Formula & Space group & Case & Functional & Result \\
\hline
MgPt2In & - & (100) film, about 8 Å thick ({110} on the underlying tetragonal axes), with Sn for the outermost In & optB86b-vdW & workfunction 4.4 eV \\
Rb$_2$NaRhBr$_6$ & - & (10-10) thin film, thickness: approx. 13 Å, indexing: ordered cell, substitution: Cs for outermost Rb & sX-LDA & theoretical direct band gap 3.132 eV \\
TiVAl$_2$ & #139 & (1 0 0) slab, 9.6-Å-thick slab & HSE06 & theoretical bandgap 0.0 eV \\
Na$_5$Li$_3$ & #229 & - & AM05 & DOS within ~0.4 eV of E$_F$ 0.495 states/eV per atom \\